Simulation summary

wurtzite GaN [P63mc], F on N's site next to Mn on Ga's site, charge -1, spin 5/2, about C1 symmetry, nucleus: Ga with 4 N at 1.92 to 1.95 Å, 3.24 Å from the atom with the most spin | DD-PBE0 on HSE06 geometries | quadrupole coupling eQVzz/h of ⁶⁹Ga: -9.25 MHz | net spin on the atom (in its Voronoi cell): 0.009 electrons
β-Ga₂O₃ [C2/m, no. 12], beryllium–beryllium complex (Be_Ga–Be_Ga), charge -1, spin 1/2, on the Ga site with 4 O at a mean 1.84 Å and the Ga site with 4 O at a mean 1.84 Å, about Cs symmetry, nucleus: Ga with 6 O at 1.92 to 2.12 Å, 2.12 Å from the atom with the most spin | HSE (remark: the sign means little, as η is near 1) | quadrupole coupling eQVzz/h of ⁶⁹Ga: 17.3 MHz | field-gradient asymmetry η: 0.90